Computed values

Calculations on one Se atom on free-standing monolayer h-BN with a 21.8° tilt boundary of pentagons and heptagons, with B-B bonds (the relaxed defect's two sides differ, and one is called the upper) with transition-state theory on RPBE-D3(0) on r2SCAN+rVV10 geometries (remark: not checked against measurements; bonds of the sheet break open; the atom probably desorbs more easily than it passes; rough, by a factor of ten or more; no tunnelling) yield a lg k (s⁻¹) for through-sheet crossing from the site reached on landing from above, 25 °C of -79.1 and a lg k (s⁻¹) for through-sheet crossing from the site reached on landing from above, 400 °C of -28.2.
With harmonic transition-state theory on rev-vdW-DF2, we obtain for *AlH(CH3)2Cl + *Cu → *AlH(CH3)Cl + *Cu(CH3) on CuAl2(101) (θ phase, Al/Cu-terminated) (remark: this method missed its lab check on barriers; the saddle is only one stage's, and another may be higher; the barrier may be far too high, as the path may not begin at the reactant's lowest pose; DFT didn't follow the whole path) a common logarithm of the rate constant of the back reaction in s⁻¹ per site, at 300 °C and unit coverages of 6.9.